Compound; Symmetry; Method; Result
Cu2Au5Si; Cmcm, orthorhombic; DFT (r2SCAN); "average Bader charge of Cu 0.25 e; average Bader charge of Au -0.23 e; average Bader charge of Si 0.67 e"
FeNi6Ge; P4/mmm, tetragonal; hybrid DFT (HSE06); calculated energy gap 0.00 eV
AlTa2Te4; P21/c, monoclinic; r2SCAN+rVV10; "C11 147 GPa; C12 39.2 GPa; C13 7.7 GPa; C22 165 GPa; C23 7.6 GPa; C33 37.7 GPa"
CaCu2Zn5; Immm, orthorhombic; DFT (r2SCAN); ΔE_f -0.15 eV/atom